crystal & case & theory & remark & A$_{iso}$(29Si) of the atom with the highest spin population, q = 0 [MHz] \\
\hline
Si dangling bond (backed by two O and one Si) with added O near the interface of SiO2 on Si(001) (model 2) & a-SiO$_{2}$ side of interface 1, d = 0.9 Å & HSE06 & one site in one model; the passivant also bonds to other atoms; this method missed its lab check & -262.4 \\